DFT results

| crystal | space group | theory | remark | result |
|---|---|---|---|---|
| Ba₄Mn₃O₁₂Pu | No. 12 | r²SCAN+U | - | magnitude of the Mn spin magnetic moment with spin-orbit coupling 2.61 μ_B; magnitude of the Pu spin magnetic moment with spin-orbit coupling 3.20 μ_B |
| Na3P3O9·6H2O | P-1 | r²SCAN+rVV10 | - | effective mass of holes at 8° to the b-axis 32 m0 |
| IO₂ (iodine dioxide) | No. 14 | r²SCAN+rVV10 | - | stiffness matrix element C46 -1.1 GPa |
| AuSiY | No. 194 | r²SCAN | - | E_f -0.92 eV/atom |
| Ir₂NiPt | No. 25 | r²SCAN | - | total magnetic moment per atom 0.18 μB per atom |
| Ag₆ClFSe₂ | No. 146 | r²SCAN | - | E_f -0.43 eV/atom |
| Tl2TbTmS4 | P2/m | r²SCAN+rVV10 shifted to the HSE06 gap | 4f levels left out | calculated E_onset − E_g 1.38 eV; photon energy hν at the 10 per micron onset of direct absorption 3.72 eV; α_dir(589 nm) 0.00 per μm; maximum theoretical PV efficiency for a 0.5-micrometer-thick absorber (direct absorption only) 1.5 % |
| AgBaO₆Se₂ | No. 15 | r²SCAN | - | max. atomic-sphere spin moment m_s 0.43 μ_B; energy difference E_non-AM − E_AM between the most stable non-altermagnetic and altermagnetic orders -29 meV per magnetic atom |
| AgCaGa₂ | No. 62 | r²SCAN | - | nearest-neighbour spacing d(Ga–Ga) 2.63 Å; closest Ag–Ga contact distance 2.73 Å; closest Ca–Ga contact distance 3.03 Å |
| GaNi₄Rh₄ | No. 139 | r²SCAN | - | log-log slope of magnetic moment versus volume 6.22; B 208 GPa |
| AcAg₃O₁₂Sc₄ | No. 204 | r²SCAN | - | Ag 4d orbital occupancy per atom 9.1; occupied Ag 4d band center relative to the valence band maximum -3.64 eV; Sc 3d orbital occupancy per atom 1.2; occupied Sc 3d band center relative to the valence band maximum -2.45 eV; Ac 6d orbital occupancy per atom 1.1; occupied Ac 6d band center relative to the valence band maximum -2.32 eV |
| BaAg2O4 | I41/a | r²SCAN | - | stiffness matrix element C16 14.3 GPa |
| Ag₃Br₂F₆Ir | No. 12 | r²SCAN | - | avg. Bader charge (Ag) 0.69 e; avg. Bader charge (Ir) 2.34 e; avg. Bader charge (Br) -0.38 e; avg. Bader charge (F) -0.61 e |
| C16H34N6O4S2 | P-1 | r²SCAN+rVV10 | - | electron effective mass 2.30 m0 |
| RbLiWBr6 | C2/c | r²SCAN+U+rVV10 | - | b-axis hole mass m_h,b 4.1 m0; hole effective mass along the a axis 16 m0 |
| Bi₃K₃MnSe₈ | No. 166 | r²SCAN+rVV10 | - | closest Mn–Se contact distance 2.56 Å; closest Bi–Se contact distance 2.92 Å; closest K–Se contact distance 3.23 Å |
| As₂BaLi₂ | No. 139 | HSE | - | calculated minimum direct energy gap 1.07 eV; calculated band-gap energy (incl. SOC) 0.58 eV |
| Fe4Co3 | R3m | r²SCAN | - | density of states at the Fermi level 0.45 per eV per atom |
| YbPdGa2 | Cmcm | r²SCAN | - | Yb-5d N(E_F) per eV per Yb atom 0.51; Yb-4f N(E_F) per eV per Yb atom 1.72; Pd-4d N(E_F) per eV per Pd atom 0.22; Ga-4s N(E_F) per eV per Ga atom 0.054; Ga-4p N(E_F) per eV per Ga atom 0.49 |
| CsAuCl3 | Pm-3m | r²SCAN+rVV10 | - | E_f -1.27 eV/atom |
| Ba2ZrTaO6 | Fm-3m | r²SCAN | - | density of states at the Fermi level with spin-orbit coupling 0.20 per eV per atom |
| KLi₃O₄Pb | No. 2 | r²SCAN+SOC | - | electronic band gap at the r2SCAN+SOC level 2.11 eV |
| Al₄CoLa | No. 63 | r²SCAN | - | average imaginary part of the interband relative permittivity (800–2500 nm) 38 |
| Ir₃Ru₂Zn | No. 123 | r²SCAN | - | imaginary part of the dielectric constant due to interband transitions at 0.5 eV 138; imaginary part of the dielectric constant due to interband transitions at 0.75 eV 112; imaginary part of the dielectric constant due to interband transitions at 1 eV 70; imaginary part of the dielectric constant due to interband transitions at 1.25 eV 57; imaginary part of the dielectric constant due to interband transitions at 1.5 eV 47; imaginary part of the dielectric constant due to interband transitions at 2 eV 32 |
| F₆ReTl | No. 166 | r²SCAN | - | closest Re–F contact distance 1.89 Å; closest Tl–F contact distance 3.11 Å |
| Hf₂S₆Zr | No. 12 | r²SCAN+rVV10 | - | stiffness matrix element C44 33.6 GPa; stiffness matrix element C55 38.9 GPa; stiffness matrix element C66 29.0 GPa; stiffness matrix element C15 22.6 GPa; stiffness matrix element C25 9.6 GPa; stiffness matrix element C35 33.0 GPa |
| Ge₃HfO₉Rb₂ | No. 176 | HSE | - | calculated band gap 5.53 eV |
| Br₆RbSn₂Tl | No. 15 | r²SCAN+rVV10 | - | rubidium electric field gradient (V_zz) 2.93 ×10²¹ V/m²; asymmetry parameter η of the Rb EFG tensor 0.05; Rb quadrupolar coupling constant C_Q (absolute value) 9.45 MHz; Rb NQR frequency ν_NQR (highest line) 4.73 MHz; thallium electric field gradient (V_zz) -6.62 ×10²¹ V/m²; asymmetry parameter η of the Tl EFG tensor 0.69 |
| Cl₆CsLiZn₂ | No. 15 | HSE | - | calculated band gap 5.61 eV |
| Ba₃Bi₇Pt₂ | No. 10 | r²SCAN+rVV10 | - | Ba-5d N(E_F) per eV per Ba atom 0.32; Pt-5d N(E_F) per eV per Pt atom 0.31; Bi-6s N(E_F) per eV per Bi atom 0.047; Bi-6p N(E_F) per eV per Bi atom 0.49 |
| Pd2AgSb2 | C2/m | r²SCAN | - | stiffness matrix element C11 148 GPa; stiffness matrix element C12 78.8 GPa; stiffness matrix element C13 96.3 GPa; stiffness matrix element C22 123 GPa; stiffness matrix element C23 74.5 GPa; stiffness matrix element C33 161 GPa |
| F₆FeMg | No. 2 | r²SCAN+U | - | stiffness matrix element C24 18.0 GPa; stiffness matrix element C25 -9.0 GPa; stiffness matrix element C26 -4.0 GPa; stiffness matrix element C34 -2.8 GPa; stiffness matrix element C35 1.4 GPa; stiffness matrix element C36 -2.8 GPa |